With HSE06 (partly with r2SCAN force constants) + T-matrix and Boltzmann transport, we obtain for a chromium substitutional on carbon (CrC) in 4H-silicon carbide (RTA solution at 300 K, 4H lattice with 1·10²⁰ cm⁻³ off-site Cr_C(k) centers, similar to vacancy-interstitial complexes, q = +1, 3 unpaired electrons each, ignoring phonon scattering by electrons and holes) (remark: the same calculation in r2SCAN missed its lab check on dopants that give free carriers; the defect's scattering is probably a little low; leaves out scattering by the defect's spin or reorientation; from a small supercell, whose images affect the defect strongly) a phonon frequency (below which 50% of the heat is carried) of 2.3 THz and a phonon mean free path (below which 50% of the heat is carried) of 2200 nm.